Calculated properties

bixbyite indium oxide (Ia3̄), complex of molybdenum replacing indium and gallium replacing indium, charge +1, spin 1, on the In site with 6 O at a mean 2.18 Å and the In site with 6 O at a mean 2.19 Å, about C1 symmetry, nucleus: In with 6 O at 2.16 to 2.27 Å, 3.38 Å from the atom with the most spin by DD-PBE0 on HSE06 geometries (remark: the isotropic part lacks core polarization) => indium-115 isotropic HFC constant 114 MHz, ¹¹⁵In dipolar hyperfine coupling T (A∥ = A_iso + 2T) 1.69 MHz